Computed values

According to harmonic transition-state theory on rev-vdW-DF2, the reaction dmpd* + O* → CH3C(CH2)CC(CH2)CH3* + OH* on Ru(10-11) (dmpd: 2,4-dimethylpentadienyl) (remark: this method missed its lab check on barriers) has a lg(k$_{f}$/s⁻¹) at 200 °C, site-normalised, unit coverages of -0.3, a lg(k$_{f}$/s⁻¹) at 300 °C, site-normalised, unit coverages of 2.1, a lg(k$_{f}$/s⁻¹) at 400 °C, site-normalised, unit coverages of 3.8 and a log10 of the reverse reaction rate per site in s⁻¹ at unit coverages and 300 °C of 2.9.

According to r²SCAN, Co substituting for Ir at the unstable stacking fault for 1/6[11-2] slip on (111) in iridium in Fm-3m, no. 225 (remark: not checked against measurements) has a segregation energy at the site closest to the fault plane (negative = bound) of -0.018 eV, a minimum segregation energy among sites near the fault, negative if attractive of -0.048 eV and a Δγ per 1% of sites (dilute random solution estimate) of -1.7 mJ/m².

At the r2SCAN on r2SCAN+rVV10 geometries level, a surface Al atom (bonded to 6 Ni and 2 Al, and to F of the adsorbate; 0.1 Å above the adsorbate-free surface's top heavy atom) beside reacted hexafluorobutadiene (split into 2 × F (on Al) and C4F4 (on Al and Ni)) on bare NiAl(110) surface (surface coverage 1.08 nm⁻²) (remark: other products may be lower) shows a ground-state Bader charge of Al of 1.78 e and a Bader charge on Al in the core-hole state, including the charge of the hole of 0.41 e.

At the PBE0-D3(BJ) level, the gas-phase reaction In(NH2)3 → In(NH2)2 + NH2 shows an In-L bond length in the reactant (L = leaving ligand, bound through N) of 2.026 Å, a total Wiberg-Mayer bond index to the leaving ligand of 0.90, a relaxed force constant of the cleaved bond, before cleavage of 240 N/m, a q$_{Bader}$(leaving ligand) in the reactant of -0.53 e and an unrelaxed electronic dissociation energy of 307 kJ mol⁻¹.

According to scalar-relativistic Hartree-Fock, the isolated neutral Fe–Sb diatomic system (ΔE = E$_{pair}$ − ΣE_atom, lowest electronic state identified) (remark: not checked against measurements) has an interaction energy at a separation of 0.3 Å of 8363.5 eV, an interaction energy at a separation of 0.35 Å of 5648.5 eV, an interaction energy at a separation of 0.4 Å of 3953.1 eV, an interaction energy at a separation of 0.45 Å of 2859.3 eV, an interaction energy at a separation of 0.5 Å of 2072.8 eV and an interaction energy at a separation of 0.6 Å of 1107.4 eV.

At the LAK on r2SCAN geometries level, a Ga atom (neighbours O at 1.91, 1.91, 1.93, 1.94 and 2.21 Å; nearest metal Ga at 2.96 Å; 3.76 Å from the defect) at an O vacancy (charge +1; the missing O was bonded to 3 Ga; nearest metals Ga at 1.6 Å, Ga at 1.9 Å, Ga at 2.3 Å, Ga at 3.0 Å and Ga at 3.7 Å) in glassy Ga$_{2}$O$_{3}$ (remark: not checked against measurements; a learned potential made the glass; the isotropic part lacks core polarization; this form is never the stable one in HSE06) shows a ⁶⁹Ga Fermi-contact hyperfine constant of 61.6 MHz, a smallest-magnitude principal value of the ⁶⁹Ga hyperfine tensor of 58.6 MHz, a ⁶⁹Ga HFC tensor principal value of intermediate magnitude of 58.8 MHz and a largest-magnitude principal value of the ⁶⁹Ga hyperfine tensor of 67.4 MHz.

At the r2SCAN+rVV10 level, one HF molecule in porous OSG low-k dielectric (SiCOH) with Si:CH3 = 3:2 (represented by Si$_{27}$C$_{18}$O$_{45}$H$_{54}$) (one amorphous cell, at the diffusion path's bottleneck, nearest atom 2.56 Å from its center in the gas-free matrix, minimum penetrant–matrix distance H–H 1.92 Å) (remark: the glass is a bond-switching model; a lower path may be missing) shows a hop length of 4.5 Å, a max. net displacement of a matrix atom in the diffusion jump of 0.4 Å, a migration energy E$_{m}$ for that individual jump from its shallower side, computed with coarser settings of 0.23 eV and a migration energy E$_{m}$ for that individual jump from its deeper side, computed with coarser settings of 0.32 eV.

According to transition-state theory on ωB97M-V//r2SCAN+rVV10, the reaction [C4H9O3P]H* + MoO2Cl2 → [C4H9O3P]MoO2Cl* + HCl at a full inhibitor layer of butylphosphonic acid (bound by BuPO3H2 + OH* → PC4H10O3* + H2O; 5.4 per nm²), less one molecule per cell, on amorphous Al$_{2}$O$_{3}$ with 7.2 OH per 100 Å² of surface (surface cell area 1.11 nm², p = 10 Pa) (remark: not checked against measurements; no saddle was found; one patch of a glass that a learned potential made; the products lie above the transition state; the reference layer relaxed to a lower form; the slab has a lower form; with estimated vibrations) has a log10 of the reaction probability at 400 °C of -1.9.

According to PBE0-D3(BJ)/SMD//B3LYP-D4, F⁻-induced Y–O bond scission in the Y$_{2}$O$_{3}$ model cluster Y(OH)$_{2}$(H$_{2}$O)-OY(OH)$_{2}$(H$_{2}$O) in water (extra explicit waters: 3, etchant: 1 M, path: new group binds to the metal first) (remark: this method missed its lab check; includes the metal's uptake of water; the metal may hold too few waters; forms with a further bridge, which can be much lower, were left out) has a G$_{rel}$ of the reactant complex (RC) at 25 °C, with the infinitely separated reactants set to zero of -38.2 kJ mol⁻¹, a relative Gibbs energy of TS1 (Y-F formation, 25 °C, separated reactants taken as zero) of 5.2 kJ mol⁻¹, a Gibbs free energy of the intermediate (bond intact, new non-water ligand on the metal) relative to the separated reactants at 25 °C of -61.1 kJ mol⁻¹, a Gibbs free energy of TS2 (Y–O bond cleavage) relative to the separated reactants at 25 °C of -6.9 kJ mol⁻¹ and a ΔG(separated reactants → product complex) at 25 °C of -9.6 kJ mol⁻¹.

According to r2SCAN+rVV10, the etch step (*O)3Si(OH) + HF(g) → (*O)2SiF(OH) + *OH (HF breaking the Si-O back bond) on α-cristobalite SiO2(101) with 4.9 single silanols per nm² (1.63 nm² cell) has a Si-F separation at the saddle point (bond formed in the reaction) of 1.97 Å, an O-H separation at the saddle point (bond formed in the reaction) of 1.11 Å, a F-H separation at the saddle point (bond broken in the reaction) of 1.26 Å, a Si-O separation at the saddle point (bond broken in the reaction) of 1.76 Å and a ν$_{imag}$ of the transition state (lower bound) of 535 cm⁻¹.

According to rev-vdW-DF2, the C(CH$_{2}$CH$_{2}$)CHCHCHCH ring adsorbed on Mo(110) (remark: this method missed its lab check) has an energy of formation from CH$_{4}$(g) and H$_{2}$(g) of 4.65 eV.

According to optB88-vdW//r2SCAN+rVV10, the reaction O-H* + HfI4 → O-HfI3* + HI on amorphous HfO$_{2}$ with 6.7 OH per 100 Å² of surface (slab cell with a surface area of 1.19 nm²) (remark: not checked against measurements; one patch of a glass that a learned potential made) has a reaction energy to the adsorbed products, relative to the separated reactants of -2.33 eV, a ΔE$_{rxn}$ (separated reactants → separated products) of -1.78 eV and an energy of desorption of the volatile product of 0.55 eV.

According to HSE, an interstitial O2 molecule in amorphous Ga-Zn oxide (Ga:Zn = 5:1) (at a site beside a void where it rests at charge 0 as a triplet O2 molecule, with O bonded to no metal, and O bonded to no metal, Fermi level at the conduction band minimum, against O2 gas) (remark: a learned potential made the glass; not checked against measurements, and a related check on crystals missed; without dispersion; one site in one model) has an E$_{form}$, charge state 0 of 0.95 eV, an E$_{form}$, charge state -1 of -0.34 eV and an E$_{form}$, charge state -2 of -1.19 eV.

According to binary-encounter-Bethe (BEB) theory on Hartree-Fock orbitals with an ωB97M-V threshold, gaseous PHF (name: fluorohydridophosphorus) (remark: not checked against measurements) has a total electron-impact ionization cross section at 70 eV of 4.51 Å², a total electron-impact ionization cross section at 100 eV of 4.45 Å², a total electron-impact ionization cross section at 200 eV of 3.62 Å², a total electron-impact ionization cross section at 500 eV of 2.18 Å² and a total electron-impact ionization cross section at 1000 eV of 1.34 Å².

According to DD-RSH-CAM, Cr$_{\mathrm{Ti}}$ in cubic strontium titanium trioxide in Pm-3m, no. 221 (remark: this method missed its lab check on levels) has a no-phonon line energy for electron trapping by the defect in charge state 0 of 3.27 eV, a lattice relaxation energy for electron capture by the 0 charge state of 1.13 eV, an average phonon energy for electron capture in charge state 0 of 92 meV, a Huang–Rhys factor (lower bound) for electron capture in the 0 charge state of 12.2, a classical barrier for electron capture by multiphonon emission at a center of charge 0 of 1.02 eV and a vertical emission energy for radiative electron capture by the 0 state of 2.14 eV.

At the HISS level, interstitial H near the interfaces of SiO$_{2}$ on 4H-SiC(0001) and (000-1) (1.6 Å into the amorphous SiO2 from interface 1, the Si face, (0001), of 4H-SiC against SiO2, bonded to 1 O at charge +1, bonded to 1 Si at charge -1) (remark: one site in one model; its depth differs with its charge; the same calculation in HSE06 missed its lab check) shows a +1/-1 trap level above the valence band edge of 4H-SiC of 2.93 eV.